Computed values

We ran DFT-r2SCAN on Ta5VSi2 (P-4m2) (remark: doubtful: the cell and its end members may not have kept one structure) and found that its mixing energy relative to V3Si and Ta3Si in the Pm-3n structure is 27.87 meV atom⁻¹.
When a (010) slab of Li2 O3 Ta1 (C2/m, #12) (film thickness 8.8 Å) is calculated with DFT-HSE06, the ionisation energy is 4.5 eV.
When a phosphorus atom occupying a selenium lattice site (next to 4 Zn) in Cd1 Se4 Zn3 (P-4m2, #115) (sublattice concentration 1/16) is calculated with PET-OMat-S (machine-learned potential), the substitution energy is 1.4 eV.
When a cobalt atom occupying a molybdenum lattice site in A15 trimolybdenum silicide (sublattice concentration 1/24) is calculated with DFT (LDA) (remark: doubtful: it includes the strain energy of another functional's geometry), the substitution energy is 1.2 eV.
When a neutral platinum interstitial in Pt4 Se10 Sn1 (P-3m1, #164) (relative to the pure elements, supercell of 45 atoms) is calculated with rev-vdW-DF2 (remark: doubtful: it includes the strain energy of another functional's geometry), the defect formation energy is 1.6 eV.
We ran DFT-PBEsol on a nitrogen atom occupying an oxygen lattice site (site 1 of 3) in Ruddlesden-Popper Sr3Fe2O7 (sublattice concentration 1/28) and found that its density of states within about 0.4 eV of the Fermi energy is 0.283 states/eV per atom, its degree of spin polarisation around EF is -24.88 %, its net spin magnetisation per cell is 25.23 Bohr magnetons and its max. atomic spin moment ms is 2.566 Bohr magnetons.
We ran optPBE-vdW on Au1 Ba1 Lu1 Te3 (Cmcm, #63) and found that its atomic volume is 32 Å³/atom.
We ran MEAM (force field) on Cr1 Ni4 (I4/m, #87) and found that its Voigt–Reuss–Hill shear modulus is 79.50 GPa, its aggregate Young's modulus Y (VRH) is 208.9 GPa, its stiffness matrix element C11 is 272.1 GPa, its stiffness matrix element C12 is 131.5 GPa, its stiffness matrix element C13 is 157.5 GPa and its stiffness matrix element C33 is 245.2 GPa.
When the (010) surface of SiC (Cm) (4.4 Å film) is calculated with WC, the E_vac − E_CBM is 4.9 eV. When SiC (4H, P63mc) is measured, the electron affinity is 3.8 eV (approximate value).
We ran PET-OMat-S (machine-learned potential) on the (100) surface of Ti2Co2Cu (P4/mbm) (10.0 Å film) and found that its E_surf is 2.0 J/m^2.
When Pt1 Ta2 W1 (Ama2, #40) is calculated with DFT-r2SCAN, the D_calc is 18.35 g/cc, the mean nearest-neighbour (NN) spacing is 2.619 Å, the lattice constant a is 5.125 Å, the length of lattice vector b is 7.263 Å, the unit-cell parameter c is 7.203 Å and the average nearest-neighbor distance around W (CN = 14) is 2.973 Å.
We ran SOGGA on Cu substituting for Zn in Zn2SiO5 (Cm) (1 in 8) and found that its net spin magnetisation per cell is 1 Bohr magnetons and its max. atomic spin moment ms is 0.528 Bohr magnetons.
When a (100) slab of Cu2 O8 Ru3 (C2/m, #12) (film thickness 9.4 Å) is calculated with DFT-r2SCAN, the mean nearest-neighbour (NN) spacing is 1.918 Å, the slab thickness d between the centres of the outermost atoms is 7.856 Å and the shortest interatomic distance is 1.826 Å.
When a (001) slab of Co1 I2 O6 (P21, #4) (film thickness 9.3 Å) is calculated with DFT-r2SCAN, the max. atomic spin moment ms is 2.596 Bohr magnetons.
We ran DFT-PBEsol on a neutral vacancy on the germanium sublattice (site 2 of 2) in Ge5 La8 Te1 (I-4, #82) (supercell of 28 atoms) and found that its density of states within about 0.4 eV of the Fermi energy is 0.851 states/eV per atom.
We ran DFT-HSE06 on an oxygen atom occupying a fluorine lattice site (site 3 of 3) in Ruddlesden-Popper K3Ni2F7 (sublattice concentration 1/14) (remark: not the ground state; doubtful) and found that its calculated maximum gap around the Fermi energy is 2.494 eV.
We ran DFT-PBEsol on a neutral vacancy on the rhodium sublattice in Au1 Cu4 Rh1 (F-43m, #216) (supercell of 24 atoms) and found that its density of states within about 0.4 eV of the Fermi energy is 0.457 states/eV per atom.
When Ba2 S5 Sn1 Sr2 (Cm, #8) is calculated with DFT (LDA) (remark: doubtful), the reflectivity at 589 nm is 16.77 % and the optical extinction coefficient at a wavelength of 589 nm is 0.018.
We ran AM05 on Mg3In (P63/mmc) and found that its atomic volume is 22 Å³/atom.
We ran DFT-r2SCAN on a hafnium atom occupying a tantalum lattice site in Al1 Mg4 O8 Ta1 (F-43m, #216) (sublattice concentration 1/4) and found that its net spin magnetisation per cell is 1 Bohr magnetons and its max. atomic spin moment ms is 0.055 Bohr magnetons.
We ran DFT-r2SCAN on a (110) slab of Ba1 In4 Zn1 (Cmcm, #63) (film thickness 4.5 Å) and found that its E_surf is 0.6 J/m^2.
When a neutral vacancy on the carbon sublattice (site 4 of 4) in Al1 C2 Mo1 Nb2 (P3m1, #156) (supercell of 48 atoms) is calculated with DFT-HSE06, the density of states within about 0.4 eV of the Fermi energy is 0.308 states/eV per atom.
We ran PET-OMat-S (machine-learned potential) on CoPdNi2 (I-4m2) and found that its stiffness matrix element C44 is 106.8 GPa, its Poisson's ratio (Voigt–Reuss–Hill average) is 0.298, its isotropic aggregate VP is 5.346 km s⁻¹, its transverse elastic wave velocity in the polycrystal is 2.869 km s⁻¹ and its Debye temperature (elastic) is 416.6 K.
When B1 Ba1 F5 (Amm2, #38) is calculated with evGW@r²SCAN, the calculated energy gap is 11.9 eV.